{"formula": "GaAlAs2 (P-4m2) with C on 3.12% of the Al sites (3.4×10²⁰ cm⁻³)", "case": "ordered alloy, periodic array of neutral dopants, at the undoped r2SCAN lattice, no spin-orbit coupling", "xc": "r²SCAN", "remark": "not checked against measurements; one dopant per cell can't show mixed charge states", "no. of free carriers per dopant (host conduction or valence band)": 0.00}
{"formula": "Pmc21 MgZnO₂ doped with 2.6×10^21 cm^-3 Nb on Zn sites (12.5% substitution)", "case": "ordered alloy, neutral dopant supercell, cell not relaxed after doping (undoped r2SCAN lattice), m site, no spin-orbit", "xc": "TASK on r2SCAN geometries", "remark": "not checked against measurements; the host is distorted throughout the cell; another form is close in energy, and other methods may prefer it; one dopant per cell can't show mixed charge states", "no. of free carriers per dopant (host conduction or valence band)": 0.00}
{"formula": "Si₃Ge:O (P-4m2, [O] = 7.5×10²⁰ cm⁻³, 6.25% of Ge sites)", "case": "ordered alloy, periodic array of neutral dopants, at the undoped r2SCAN lattice, site symmetry mm2, no spin-orbit coupling", "xc": "TASK on r2SCAN geometries", "remark": "not checked against measurements; one dopant per cell can't show mixed charge states", "no. of free carriers per dopant (host conduction or valence band)": 0.00}
{"formula": "2H-WSe₂ (space group P63/mmc) with F replacing 1% of the Se atoms (3.2×10²⁰ cm⁻³)", "case": "no SOC, bulk layered, periodic neutral dopants at the undoped r2SCAN+rVV10 lattice constants, m site", "xc": "TASK on r2SCAN+rVV10 geometries", "remark": "not checked against measurements; another form is close in energy, and other methods may prefer it; one dopant per cell can't show mixed charge states", "no. of free carriers per dopant (host conduction or valence band)": 0.00}
{"formula": "InP (F-43m) with Al on 3.12% of the In sites (6.1×10²⁰ cm⁻³)", "case": "periodic array of neutral dopants, at the undoped r2SCAN+rVV10 lattice, no spin-orbit coupling", "xc": "LAK on r2SCAN geometries", "remark": "not checked against measurements", "no. of free carriers per dopant (host conduction or valence band)": 0.00}
{"formula": "InGaZnO₄ (R3m) with [Pb_Zn] = 7.7×10²⁰ cm⁻³ (6.25% of all Zn sites)", "case": "crystal with separate Ga and Zn layers, neutral dopants in a periodic supercell, undoped r2SCAN lattice parameters, C_s site symmetry, without SOC", "xc": "r²SCAN", "remark": "not checked against measurements; one dopant per cell can't show mixed charge states", "no. of free carriers per dopant (host conduction or valence band)": 0.00}
{"formula": "heavily antimony-doped GaAs (F-43m, 1.4×10²¹ dopant atoms/cm³ on 6.25% of the arsenic sites)", "case": "periodic dopants in charge state q = 0, undoped lattice parameters from r2SCAN, w/o SOC", "xc": "TASK on r2SCAN geometries", "remark": "not checked against measurements", "no. of free carriers per dopant (host conduction or valence band)": 0.00}
{"formula": "rutile GeO2 (P42/mnm) with Ce on 4.17% of the Ge sites (1.5×10²¹ cm⁻³)", "case": "periodic array of neutral dopants, at the undoped r2SCAN lattice, site symmetry mmm, no spin-orbit coupling", "xc": "TASK on r2SCAN geometries", "remark": "not checked against measurements; another form is close in energy, and other methods may prefer it", "no. of free carriers per dopant (host conduction or valence band)": 0.00}
{"formula": "2H-WSe₂ (space group P63/mmc) with Mo replacing 4.17% of the W atoms (6.7×10²⁰ cm⁻³)", "case": "ordered uncharged dopants in a bulk layered crystal, r2SCAN+rVV10-optimized lattice of the undoped material, spin-orbit effects ignored", "xc": "TASK on r2SCAN+rVV10 geometries", "remark": "not checked against measurements", "no. of free carriers per dopant (host conduction or valence band)": 0.00}
{"formula": "4H-SiC (P63mc) with Pb on 6.25% of the Si sites (3.0×10²¹ cm⁻³)", "case": "periodic array of neutral dopants, site beside 4 C (hexagonal), at the undoped r2SCAN lattice, site symmetry 3m, no spin-orbit coupling", "xc": "r²SCAN", "remark": "not checked against measurements; another form is close in energy, and other methods may prefer it", "no. of free carriers per dopant (host conduction or valence band)": 0.00}
{"formula": "diamond:Si (Fd-3m host, 0.781% Si occupancy of the C sites, 1.4×10²¹ dopants per cm³)", "case": "periodic dopants in charge state q = 0, undoped lattice parameters from r2SCAN, w/o SOC", "xc": "HSE06 on r2SCAN geometries", "remark": "not checked against measurements", "no. of free carriers per dopant (host conduction or valence band)": 0.00, "theoretical E_g (undoped host) [eV]": 5.295, "theoretical lowest unoccupied minus highest occupied band energy in the doped supercell over the k-point set [eV]": 5.153}
{"formula": "InP (F-43m) with Zr on 3.12% of the In sites (6.1×10²⁰ cm⁻³)", "case": "periodic array of neutral dopants, at the undoped r2SCAN+rVV10 lattice, site symmetry -42m, no spin-orbit coupling", "xc": "LAK on r2SCAN geometries", "remark": "not checked against measurements; another form is close in energy, and other methods may prefer it; one dopant per cell can't show mixed charge states", "no. of free carriers per dopant (host conduction or valence band)": 0.00}
{"formula": "2H-MoS2 (P63/mmc) with Tc on 4.17% of the Mo sites (7.7×10²⁰ cm⁻³)", "case": "bulk layered crystal, periodic array of neutral dopants, at the undoped r2SCAN+rVV10 lattice, site symmetry mm2, no spin-orbit coupling", "xc": "LAK on r2SCAN+rVV10 geometries", "remark": "not checked against measurements; another form is close in energy, and other methods may prefer it; one dopant per cell can't show mixed charge states", "no. of free carriers per dopant (host conduction or valence band)": 0.00}
{"formula": "InAlP2 (P-4m2) with C on 6.25% of the In sites (6.8×10²⁰ cm⁻³)", "case": "ordered alloy, periodic array of neutral dopants, at the undoped r2SCAN lattice, site symmetry m, no spin-orbit coupling", "xc": "r²SCAN", "remark": "not checked against measurements; another form is close in energy, and other methods may prefer it; one dopant per cell can't show mixed charge states", "no. of free carriers per dopant (host conduction or valence band)": 0.00}
{"formula": "Si-substituted cubic SrTiO₃ (Pm-3m) ([Si] = 2.1×10²¹ cm⁻³, 12.5% of Ti sites)", "case": "periodic dopants in charge state q = 0, undoped lattice parameters from r2SCAN, w/o SOC", "xc": "HSE06 on r2SCAN geometries", "remark": "not checked against measurements", "no. of free carriers per dopant (host conduction or valence band)": 0.00, "theoretical E_g (undoped host) [eV]": 3.307, "theoretical lowest unoccupied minus highest occupied band energy in the doped supercell over the k-point set [eV]": 3.209}
{"formula": "Sb_Ga-doped α-Ga₂O₃ (R-3c) at 6.25% Ga-site occupancy (2.6×10^21 cm^-3)", "case": "periodic dopants in charge state q = 0, undoped lattice parameters from r2SCAN, w/o SOC", "xc": "TASK on r2SCAN geometries", "remark": "not checked against measurements; one dopant per cell can't show mixed charge states", "no. of free carriers per dopant (host conduction or valence band)": 0.00}
{"formula": "2H-WS2 (P63/mmc) with Ge on 2.08% of the S sites (7.7×10²⁰ cm⁻³)", "case": "bulk layered crystal, periodic array of neutral dopants, at the undoped r2SCAN+rVV10 lattice, site symmetry 3m, no spin-orbit coupling", "xc": "LAK on r2SCAN+rVV10 geometries", "remark": "not checked against measurements; another form is close in energy, and other methods may prefer it; one dopant per cell can't show mixed charge states", "no. of free carriers per dopant (host conduction or valence band)": 0.00}